Calculated properties

RPBE gives Cu diffusion along the Σ5 twist grain boundary on the (001) plane of fcc Al (remark: the same calculation in r2SCAN missed its lab check) an E(substitutional Cu) − E(most stable Cu state there) of 0.00 eV, an excess energy of the Cu_Al–V_Al defect complex over the most favorable Cu state there of 0.36 eV and a relative stability of the Cu interstitial/interstitialcy (energy above the lowest-energy Cu state there) of 0.33 eV.